| crystal | case | method | remark | log10 of the uptake rate on Cu(111) over that on SnO2 (150 °C) | log10 of the uptake rate on Cu(111) over that on SnO2 (250 °C) | log10 of the uptake rate on Cu(111) over that on SnO2 (350 °C) |
|---|---|---|---|---|---|---|
| bare Cu(111) versus hydroxylated rutile SnO2(110), with 4.7 terminal OH and 4.7 bridging OH per nm² | initial uptake of (cyclopentadienyl)tris(dimethylamido)hafnium with no inhibitor, precursor at 10 Pa | transition-state theory on rev-vdW-DF2//r2SCAN+rVV10 (no better than guessing on published processes) | this method missed its lab check on sticking probabilities; first steps on ideal surfaces, not a film's selectivity; this approach missed its lab check on selectivity; uptake on Cu(111) may be too high; uptake on SnO2 may be too high | -1.6 | -2.5 | -3.0 |